lanthanum thulium sulfide (LaTm3S6) [P21/m] was studied in r2SCAN, where its hole effective mass at 4° from [10−1] equals 0.33 m0, its hole eff. mass (b direction) equals 1.2 m0 and its hole effective mass at 6° from [101] equals 1.7 m0.
InPS4 [C2221] was studied in r2SCAN+rVV10, where its hole eff. mass (b direction) equals 0.93 m0, its m_h* (∥ c) equals 1.2 m0 and its hole mass along the a-axis equals 1.3 m0.
C8H12BClN4Se2Zn [P-1] was studied in r2SCAN+rVV10, where its hole effective mass at 7° from [1−10] equals 2.5 m0, its hole effective mass at 4° from [110] equals 4.5 m0 and its valence-band hole effective mass at an angle of 6° to the reciprocal axis c* equals 9.8 m0.
Within r2SCAN, Ba3CaTiWO9 [P63mc] is found to have a hole effective mass m_h* in the (001) plane of 2.5 m0 and a m_h* (∥ c) of 6.6 m0.